Computed values

Co3Zn5 [Cmmm] by r²SCAN -> interband ε2 (0.5 eV) 48, interband ε2 (0.75 eV) 28, interband ε2 (1 eV) 17, interband ε2 (1.25 eV) 11, interband ε2 (1.5 eV) 9.8, interband ε2 (2 eV) 13
C11H18N2Sn [#2] by r2SCAN+rVV10 shifted to the HSE06 gap -> refractive index at long wavelengths 1.78, electronic permittivity 3.15, refractive index at 589 nm 1.83, birefringence at long wavelengths 0.262, birefringence at 589 nm 0.311, Abbe number 20
C17H26N2O9 [P1] by r2SCAN+rVV10 -> energy above hull 171 meV/atom, cohesive energy 4.64 eV/atom, density 1.45 g/cm³
Ba3Cu2HgO6 [P4/mmm] by r²SCAN -> electron effective mass 0.85 electron masses
thallium terbium yttrium sulfide Tl3Tb2YS6 [#12] by r2SCAN+rVV10 shifted to the HSE06 gap (remark: 4f levels left out) -> calculated onset above band gap 1.09 eV, onset of direct absorption at 10 per μm 3.68 eV, direct absorption at 589 nm 0.00 per μm, efficiency of an ideal solar cell 0.5 μm thick by direct absorption 1.7 %
potassium indium bismuth oxide K2InBiO [#11] by r2SCAN+rVV10 -> electron mass (along b) 0.084 m_e, electron mass (at 10° from a) 0.24 m_e, electron mass (at 10° from the normal to the ab plane) 0.80 m_e
Mg5Ga3 [Fmmm] by r²SCAN -> plasma frequency 7.38 eV, rms Fermi velocity 10.8 ×10⁵ m/s, resistivity times mean free path 10.4 ×10⁻¹⁶ Ω m², lowest plasma frequency 6.80 eV, highest plasma frequency 7.79 eV, resistivity times mean free path along best axis 9.72 ×10⁻¹⁶ Ω m²
rhodium vanadium oxide Rh2VO6 [#150] by r²SCAN -> magnetic moment 0.11 μB per atom